Simulation summary

4H-SiC (P63mc), interstitial H next to interstitial N, in its lowest form at each charge
functional: DFT (r2SCAN)
remark: not checked against measurements
relaxation volume (charge 0): 12.8 Å³
slope of the formation energy with tensile biaxial strain in the (001) plane (charge 0): -379 meV/%
slope of the formation energy with tensile strain under uniaxial stress along [100] (charge 0, minimum over orientations): -211 meV/%
slope of the formation energy with tensile strain under uniaxial stress along [100] (charge 0, maximum over orientations): -33 meV/%

wurtzite GaN (#186), beryllium at the gallium position (BeGa), ground-state configuration in each charge state
functional: DD-r2SCAN
remark: not checked against measurements
relaxation volume (charge -1, Fermi level at the valence band top): -6.6 Å³
relaxation volume (charge -1, Fermi level at the conduction band bottom): -12.6 Å³
slope of the formation energy with tensile biaxial strain in the (001) plane (charge -1, Fermi level at the valence band top): 160 meV/%
slope of the formation energy with tensile strain under uniaxial stress along [100] (charge -1, Fermi level at the valence band top): 54 meV/%

monoclinic HfO2 (#14), hydrogen interstitial defect neighboring a nitrogen interstitial defect (H_i–N_i), ground-state configuration in each charge state
functional: hybrid DFT (HSE06)
remark: not checked against measurements
relaxation volume (charge 0): 2.7 Å³
slope of the formation energy with tensile biaxial strain in the (001) plane (charge 0): -87 meV/%
slope of the formation energy with tensile strain under uniaxial stress along [100] (charge 0): 28 meV/%

rutile SnO2 (#136), cobalt interstitial defect (Co_i), in the most stable geometry along its diffusion pathway
functional: DFT (PBEsol)
remark: not checked against measurements
relaxation volume (charge +2, Fermi level at the valence band top): 8.7 Å³
relaxation volume (charge +2, Fermi level at the conduction band bottom): 25.9 Å³

wurtzite AlN (#186), lithium at the aluminum position neighboring a hydrogen interstitial defect (Li_Al–H_i), ground-state configuration in each charge state
functional: DFT (r2SCAN)
remark: not checked against measurements
relaxation volume (charge 0): 5.7 Å³
slope of the formation energy with tensile biaxial strain in the (001) plane (charge 0): -95 meV/%
slope of the formation energy with tensile strain under uniaxial stress along [100] (charge 0, minimum over orientations): -61 meV/%
slope of the formation energy with tensile strain under uniaxial stress along [100] (charge 0, maximum over orientations): -20 meV/%

OsAl (#221), bound N–vacancy pair, with the vacancy on the Al site,, N coordination: 2 Al + 3 Os, one Os atom shifted from Os site to Al site
functional: DFT (r2SCAN)
remark: rough, from a coarse k-mesh
relaxation volume: 5.5 Å³

ordered Hf0.5Zr0.5O2 (#7), aluminum at the hafnium position neighboring carbon at the oxygen position (AlHf–CO), atomically ordered alloy, global-minimum geometry for each charge state q
functional: hybrid DFT (HSE06)
remark: the pair may not be bound; not checked against measurements
relaxation volume (charge -3, Fermi level at the valence band top): 7.5 Å³
relaxation volume (charge -3, Fermi level at the conduction band bottom): 2.2 Å³
slope of the formation energy with tensile biaxial strain in the (001) plane (charge -3, Fermi level at the valence band top): -83 meV/%
slope of the formation energy with tensile strain under uniaxial stress along [100] (charge -3, Fermi level at the valence band top): 37 meV/%

c-In2O3, hydrogen interstitial defect (H_i), ground-state configuration in each charge state
functional: DD-r2SCAN
remark: not checked against measurements
relaxation volume (charge +1, Fermi level at the valence band top): 3.5 Å³
relaxation volume (charge +1, Fermi level at the conduction band bottom): 9.2 Å³
slope of the formation energy with tensile biaxial strain in the (001) plane (charge +1, Fermi level at the valence band top, minimum over orientations): -54 meV/%
slope of the formation energy with tensile biaxial strain in the (001) plane (charge +1, Fermi level at the valence band top, maximum over orientations): -12 meV/%
slope of the formation energy with tensile strain under uniaxial stress along [110] (charge +1, Fermi level at the valence band top, minimum over orientations): -19 meV/%
slope of the formation energy with tensile strain under uniaxial stress along [110] (charge +1, Fermi level at the valence band top, maximum over orientations): 0 meV/%